Simulation summary

Q: What does HISS give for CuMnSeTe [Cm, No. 8]?
A: The maximum atom-resolved spin moment is 4.404 Bohr magnetons.

Task: estimate the HSE12s result for the Ba2RuO2Se2(010) surface [C2/m, No. 12] (t_film = 10.0 Å).
Answer: maximum atom-resolved spin moment 1.458 Bohr magnetons

Q: What does r2SCAN meta-GGA give for N substituting for O (6-fold site) in Ac2O3 [P-3m1] (1 in 27) (remark: doubtful: two programs disagree under PBEsol)?
A: The maximum atom-resolved spin moment is 0.856 Bohr magnetons.

Q: What does PBEsol+U give for LaMnSbO6 [P312, No. 149]?
A: The maximum atom-resolved spin moment is 2.694 Bohr magnetons.

Task: estimate the r2SCAN meta-GGA result for BaMnP2Se8 [P-3, No. 147].
Answer: maximum atom-resolved spin moment 3.449 Bohr magnetons

Task: estimate the r2SCAN meta-GGA result for a fluorine atom occupying an oxygen lattice site (1-fold site) in RbInMo2O8 [P-3m1, No. 164] (sublattice concentration 1/24) (remark: doubtful: differences from other cells or methods may come from unequal k-meshes, smearings or other settings).
Answer: maximum atom-resolved spin moment 0.436 Bohr magnetons

Task: estimate the r2SCAN+rVV10 result for CaNi4O8 [R-3m, No. 166].
Answer: maximum atom-resolved spin moment 1.691 Bohr magnetons

Q: What does HSE06 hybrid DFT give for the Na2TaVSe4(11-20) surface [P-6m2, No. 187] (t_film = 3.5 Å)?
A: The maximum atom-resolved spin moment is 2.014 Bohr magnetons.

Q: What does HSEsol give for SrEuMg2Bi4 [Cmcm, No. 63]?
A: The maximum atom-resolved spin moment is 6.997 Bohr magnetons.

Task: estimate the TM result for the (001) surface of Gd2S3 [Pnma] (7.5 Å film).
Answer: maximum atom-resolved spin moment 6.770 Bohr magnetons

Q: What does r2SCAN+rVV10 give for Ir substituting for Pb in alpha-PbO [P4/nmm] (1 in 16) (remark: doubtful: differences from other cells or methods may come from unequal k-meshes, smearings or other settings)?
A: The maximum atom-resolved spin moment is 0.632 Bohr magnetons.

Q: What does HISS give for the Eu2O2S(11-20) surface [P-3m1, No. 164] (t_film = 3.8 Å) (remark: doubtful: differences from other cells or methods may come from unequal k-meshes, smearings or other settings)?
A: The maximum atom-resolved spin moment is 5.915 Bohr magnetons.

Task: estimate the N12 result for the α-PbCl2-type MnF2(010) surface (t_film = 10.5 Å) (remark: not the ground state).
Answer: maximum atom-resolved spin moment 4.558 Bohr magnetons

Q: What does DFT (PBEsol) give for an iridium atom occupying a magnesium lattice site in akimotoite (MgSiO3) (sublattice concentration 1/14) (remark: doubtful: differences from other cells or methods may come from unequal k-meshes, smearings or other settings)?
A: The maximum atom-resolved spin moment is 0.648 Bohr magnetons.

Q: What does PBEsol+U give for the InMnVF6(11-20) surface [P312, No. 149] (t_film = 8.2 Å)?
A: The maximum atom-resolved spin moment is 4.701 Bohr magnetons.

Q: What does r2SCAN meta-GGA give for a copper atom occupying a magnesium lattice site in MgLa2GeO6 [R-3, No. 148] (sublattice concentration 1/4) (remark: doubtful: the run may have ended in a false, metastable or unconverged electronic or spin state)?
A: The maximum atom-resolved spin moment is 0.677 Bohr magnetons.

Q: What does r2SCAN meta-GGA give for a selenium atom occupying an iodine lattice site (site 1 of 3) in CsRb4I5 [Immm, No. 71] (sublattice concentration 1/15) (remark: doubtful: two programs disagree under PBEsol)?
A: The maximum atom-resolved spin moment is 0.852 Bohr magnetons.

Task: estimate the v2-sregTM result for the Mn3Ir(111) surface [Pm-3m, No. 221] (t_film = 8.2 Å) (remark: doubtful: the cells may be in different spin or electronic states, so their differences needn't come from the stated change).
Answer: maximum atom-resolved spin moment 1.928 Bohr magnetons

Task: estimate the r2SCAN+rVV10 result for a neutral F vacancy (site 4 of 4) in TlCdZrF7 [Cmcm] (40-atom cell) (remark: doubtful: a label or description may not fit the structure that was computed).
Answer: maximum atom-resolved spin moment 0.142 Bohr magnetons

Q: What does DFT (PBEsol) give for a (100)-oriented film of Cs2MoOF5 (t_film ≈ 10 Å, surface ∥ parent {110}_cubic)?
A: The maximum atom-resolved spin moment is 0.504 Bohr magnetons.

Task: estimate the HSE06 hybrid DFT result for the EuVO4(001) surface [I41/a, No. 88] (t_film = 11.3 Å).
Answer: maximum atom-resolved spin moment 5.963 Bohr magnetons

Q: What does DFT (PBEsol) give for the KGeVCl6(11-20) surface [P312, No. 149] (t_film = 9.8 Å) (remark: doubtful: the result may have an error that comes from the set-up or the analysis)?
A: The maximum atom-resolved spin moment is 1.972 Bohr magnetons.

Q: What does HSE06 hybrid DFT give for the ZnReF6(11-20) surface [R-3, No. 148] (t_film = 5.2 Å)?
A: The maximum atom-resolved spin moment is 1.661 Bohr magnetons.

Task: estimate the r2SCAN meta-GGA result for HFeO2 [P1, No. 1].
Answer: maximum atom-resolved spin moment 3.945 Bohr magnetons
In experiments on HFeO2 (α (goethite), Pnma), the ordered moment is 4 μB (for Fe).

Q: What does HSE06 hybrid DFT give for LaYCu4O8 [I-4]?
A: The maximum atom-resolved spin moment is 0.461 Bohr magnetons.

Task: estimate the r2SCAN+rVV10 result for the CsVSe2(001) surface [C2/c, No. 15] (t_film = 8.0 Å).
Answer: maximum atom-resolved spin moment 1.944 Bohr magnetons

Task: estimate the r2SCAN meta-GGA result for the neutral scandium vacancy in SrSc2O4 [Fd-3m, No. 227] (periodic cell with 56 atoms).
Answer: maximum atom-resolved spin moment 0.210 Bohr magnetons

Q: What does PBEsol+U give for A-site-ordered perovskite YMn3Al4O12 (remark: not the ground state)?
A: The maximum atom-resolved spin moment is 3.937 Bohr magnetons.

Task: estimate the r2SCAN meta-GGA result for the (001) surface of GdTiO3 [Pnma] (8.0 Å film).
Answer: maximum atom-resolved spin moment 6.819 Bohr magnetons

Task: estimate the vdW-DF2 result for a gallium atom occupying a cobalt lattice site (site 1 of 2) in Co3Se4O10Cl2 [C2/m, No. 12] (sublattice concentration 1/6).
Answer: maximum atom-resolved spin moment 2.488 Bohr magnetons

Task: estimate the HSE12s result for a manganese atom occupying a silicon lattice site in Ge2Si [P31m, No. 157] (sublattice concentration 1/12).
Answer: maximum atom-resolved spin moment 4.108 Bohr magnetons

Task: estimate the r2SCAN+rVV10 result for the (11-20) surface of PbMn2Cl6 [P-31m] (9.7 Å film) (remark: doubtful: the result may have an error that comes from the set-up or the analysis).
Answer: maximum atom-resolved spin moment 4.561 Bohr magnetons